Within HSE06, the (110) surface of ZrRuNiIn in F-43m (4.5 Å film) is found to have a computed VBM–CBM gap of 0.00 eV.

Sc5SnSe4 in I4/m was studied in WC, where its computed VBM–CBM gap equals 0.00 eV.